First-principles data

Rb<sub>2</sub>RhF<sub>8</sub> in C2/m, #12 by HSE06 -> calculated least direct gap 2.12 eV
Na3Sr2US6 in C2/m by r2SCAN+rVV10 -> mean electron effective mass 10.00 m_e
CaLa3Ir in P-1 by r²SCAN -> volume 36.6 Å³/atom
Rb<sub>2</sub>ReClF<sub>5</sub> in I4mm, #107 by r²SCAN -> hole mass (in the ab plane) 21 m_e
Cu(SO<sub>2</sub>)<sub>2</sub>(PF<sub>6</sub>)<sub>2</sub> in Fdd2, #43 by r²SCAN -> net magnetic moment 0.05 μB/atom
GaCrTe<sub>3</sub> in Pnma, #62 by r2SCAN+rVV10 -> bulk modulus 28 GPa
La<sub>2</sub>Ni<sub>3</sub>IrGe<sub>4</sub> in P-4m2, #115 by r²SCAN -> states at Fermi level with spin-orbit coupling 0.49 per eV per atom
KSrUBr<sub>6</sub> in P-31c, #163 by r2SCAN+U -> net magnetic moment 0.33 μB/atom
Y<sub>2</sub>RuGe<sub>2</sub> in C2/m, #12 by r²SCAN -> states at the Fermi level 0.50 per eV per atom
La<sub>4</sub>IrPtSe<sub>2</sub> in P2/m, #10 by r2SCAN+rVV10 -> mean Bader basin volume (La) 22.4 Å³, mean Bader basin volume (Ir) 32.7 Å³, mean Bader basin volume (Pt) 32.9 Å³, mean Bader basin volume (Se) 33.7 Å³
Ag<sub>3</sub>TeSe in R-3m, #166 by r2SCAN+rVV10 -> field gradient Vzz (Ag) -17.2 ×10²¹ V/m², field gradient's asymmetry (Ag) 0.21, field gradient Vzz (Te) 45.2 ×10²¹ V/m², field gradient's asymmetry (Te) 0.00, field gradient Vzz (Se) 7.83 ×10²¹ V/m², field gradient's asymmetry (Se) 0.00
BaNiGe in P2<sub>1</sub>3, #198 by r²SCAN -> interband ε2 (3 eV) 7.4, interband ε2 (5 eV) 5.7
Sr3Ag8 in Immm by r²SCAN -> volume 25.1 Å³/atom
Ag<sub>2</sub>Mn<sub>3</sub>S<sub>6</sub> in C2/m, #12 by HSE06 -> calculated gap of one spin 2.31 eV
Na<sub>3</sub>Sc<sub>3</sub>PuS<sub>8</sub> in R-3m, #166 by r²SCAN -> mean Bader basin volume (Na) 9.3 Å³, mean Bader basin volume (Sc) 10.2 Å³, mean Bader basin volume (Pu) 18.2 Å³, mean Bader basin volume (S) 31.6 Å³
Rb<sub>2</sub>NiBr<sub>2</sub>Cl<sub>4</sub> in I4/mmm, #139 by r2SCAN+U+rVV10 -> mean Bader charge (Rb) 0.86 e, mean Bader charge (Ni) 1.04 e, mean Bader charge (Br) -0.37 e, mean Bader charge (Cl) -0.51 e